With DFT (r2SCAN), we obtain for Al$_3$RhY$_4$ (Pmm2, no. 25) a d$_{NN}$(Rh–Al) of 2.63 angstrom, a nearest-neighbour spacing d(Al–Al) of 2.68 angstrom, a d$_{NN}$(Y–Rh) of 2.93 angstrom and a d$_{NN}$(Y–Al) of 3.02 angstrom.
With DFT (r2SCAN), we obtain for Ca3Pt4Si4 (Immm) a d$_{NN}$(Pt–Si) of 2.34 angstrom, a d$_{NN}$(Ca–Pt) of 3.07 angstrom and a d$_{NN}$(Ca–Si) of 3.18 angstrom.
Calculations on monoclinic Rb2LiPa2Se6 (rubidium lithium protactinium selenide) (#12) with r²SCAN+rVV10 yield a d$_{NN}$(Pa–Se) of 2.80 angstrom, a d$_{NN}$(Li–Se) of 2.92 angstrom and a d$_{NN}$(Rb–Se) of 3.42 angstrom.
With DFT (r2SCAN), we obtain for Au$_{12}$Pd$_5$Ba$_2$ (R$\bar{3}$m, no. 166) a d$_{NN}$(Pd–Au) of 2.73 angstrom, a nearest-neighbour spacing d(Pd–Pd) of 2.73 angstrom and a d$_{NN}$(Ba–Pd) of 3.29 angstrom.
With DFT (r2SCAN), we obtain for Cr$_5$PbS$_8$ (C2/m, no. 12) a d$_{NN}$(Cr–S) of 2.35 angstrom and a d$_{NN}$(Pb–S) of 2.96 angstrom.
With DFT (r2SCAN), we obtain for VCr$_2$S$_4$ (Pbam, no. 55) a d$_{NN}$(Cr–S) of 2.37 angstrom and a d$_{NN}$(V–S) of 2.42 angstrom.
With DFT (r2SCAN), we obtain for Pd3Hg (I4/mmm) a d$_{NN}$(Pd–Hg) of 2.83 angstrom and a nearest-neighbour spacing d(Pd–Pd) of 2.83 angstrom.
With r²SCAN+rVV10, we obtain for FeC6H2O4N2·2H2O (P-1) a d$_{NN}$(O–H) of 0.98 angstrom, a d$_{NN}$(C–H) of 1.08 angstrom, a d$_{NN}$(C–O) of 1.24 angstrom, a d$_{NN}$(C–N) of 1.34 angstrom and a d$_{NN}$(Fe–O) of 2.06 angstrom.
With DFT (r2SCAN), we obtain for La5CuTi2O7S5 (Pnma) a d$_{NN}$(Ti–O) of 1.79 angstrom, a d$_{NN}$(La–O) of 2.33 angstrom, a d$_{NN}$(Cu–S) of 2.34 angstrom, a d$_{NN}$(Ti–S) of 2.37 angstrom and a d$_{NN}$(La–S) of 2.89 angstrom.
With r²SCAN+rVV10, we obtain for RbCsGeCl$_4$ (I4mm, no. 107) a d$_{NN}$(Ge–Cl) of 2.53 angstrom, a d$_{NN}$(Rb–Cl) of 3.24 angstrom and a d$_{NN}$(Cs–Cl) of 3.39 angstrom.
Calculations on Ca$_5$Ge$_2$P (Pbam, no. 55) with DFT (r2SCAN) yield a d$_{NN}$(Ca–P) of 2.79 angstrom and a d$_{NN}$(Ca–Ge) of 3.10 angstrom.
Calculations on RbCu3Se2 (P-3m1) with r²SCAN+rVV10 yield a d$_{NN}$(Cu–Se) of 2.29 angstrom and a d$_{NN}$(Rb–Se) of 3.41 angstrom.
Calculations on Sn$_2$Ga$_2$Ti$_5$ (P2$_1$/c, no. 14) with DFT (r2SCAN) yield a nearest-neighbour spacing d(Ga–Ga) of 2.54 angstrom, a d$_{NN}$(Ti–Ga) of 2.54 angstrom and a d$_{NN}$(Ti–Sn) of 2.70 angstrom.
Calculations on Sc3Co2Ni7 (R-3m) with DFT (r2SCAN) yield a nearest-neighbour spacing d(Ni–Ni) of 2.38 angstrom, a d$_{NN}$(Co–Ni) of 2.39 angstrom, a d$_{NN}$(Sc–Ni) of 2.73 angstrom and a d$_{NN}$(Sc–Co) of 2.76 angstrom.
With DFT (r2SCAN), we obtain for In$_3$NbHf$_4$ (P4/mmm, no. 123) a d$_{NN}$(Hf–Nb) of 2.88 angstrom and a d$_{NN}$(Hf–In) of 3.07 angstrom.
With DFT (r2SCAN), we obtain for In$_4$Pt (P4/mmm, no. 123) a d$_{NN}$(Pt–In) of 2.76 angstrom.
With DFT (r2SCAN), we obtain for Ta3Ga2N (P4132) a d$_{NN}$(Ta–N) of 2.18 angstrom and a nearest-neighbour spacing d(Ga–Ga) of 2.59 angstrom.
With DFT (r2SCAN), we obtain for Mn$_3$ScP$_2$ (C2/m, no. 12) a d$_{NN}$(Mn–P) of 2.21 angstrom and a d$_{NN}$(Sc–P) of 2.73 angstrom.
With r²SCAN+U, we obtain for orthorhombic Na2CoCl4 (sodium tetrachlorocobaltate) (Pnma) a d$_{NN}$(Co–Cl) of 2.27 angstrom and a d$_{NN}$(Na–Cl) of 2.76 angstrom.
With DFT (r2SCAN), we obtain for Ga$_2$Co$_3$Sm (P6/mmm, no. 191) a nearest-neighbour spacing d(Co–Co) of 2.43 angstrom, a d$_{NN}$(Co–Ga) of 2.46 angstrom and a d$_{NN}$(Sm–Co) of 2.82 angstrom.
With DFT (r2SCAN), we obtain for PbPdCa (P$\bar{6}$2m, no. 189) a d$_{NN}$(Pd–Pb) of 2.89 angstrom and a d$_{NN}$(Ca–Pd) of 3.10 angstrom.
With DFT (r2SCAN), we obtain for Pt$_6$Ni$_2$Ta (C2/m, no. 12) a d$_{NN}$(Ta–Pt) of 2.65 angstrom, a d$_{NN}$(Ni–Pt) of 2.68 angstrom and a nearest-neighbour spacing d(Pt–Pt) of 2.70 angstrom.
Calculations on CuY$_2$Te (Cmcm, no. 63) with r²SCAN+rVV10 yield a nearest-neighbour spacing d(Cu–Cu) of 2.65 angstrom, a d$_{NN}$(Y–Cu) of 2.91 angstrom and a d$_{NN}$(Y–Te) of 3.08 angstrom.
With DFT (r2SCAN), we obtain for PbHg2O2(SO4) (P-1) a d$_{NN}$(S–O) of 1.48 angstrom, a d$_{NN}$(Hg–O) of 2.01 angstrom and a d$_{NN}$(Pb–O) of 2.45 angstrom.